First-principles data

According to vdW-DF-cx, a (110)-oriented Au surface (space group C2/m, #12) (d_slab = 9.9 Å) has a DOS near EF (about ±0.4 eV) of 0.294 states/eV per atom.

At the r²SCAN+SOC level, Ta2W (space group I4/mmm, #139) shows a volume of 17 Å3/atom.

At the rev-vdW-DF2 level, the (100) surface of W3CrB4 (space group Imm2) (7.7 Å film) shows a work function φ of 4.9 eV.

According to r2SCAN, a Rh(Fe) center in RbFe2Te3 (space group C222_1, #20) (site fraction 1/8) has a lattice constant a of 10.38 Å, a cell length b of 12.60 Å, a c of 6.015 Å, an average nearest-neighbor distance at the 7-coordinate dopant site of 2.744 Å and an atomic volume change ΔΩ/Ω0 of -0.880 %.

At the HSE06 level, a neutral Ni(Ga) center (12-fold site) in YNi4Ga6 (space group P-6m2, #187) (33 atoms per supercell) shows a DOS near EF (about ±0.4 eV) of 0.316 states/eV per atom.

At the r2SCAN level, Ti2Co7 (space group Fmmm) (remark: doubtful) shows a total magnetic moment per atom of 1.1 μB per atom.

At the r2SCAN level, a Li(Cu) center in ZrCuSi (space group Pnma, #62) (site fraction 1/8) shows a lattice constant a of 6.508 Å, a cell length b of 3.931 Å, a c of 7.275 Å, an average nearest-neighbor distance at the 4-coordinate dopant site of 2.461 Å and an atomic volume change ΔΩ/Ω0 of 0.513 %.

At the r2SCAN level, MgPdGa (space group P-6m2, #187) (remark: doubtful) shows a DOS near EF (about ±0.4 eV) of 0.307 states/eV per atom.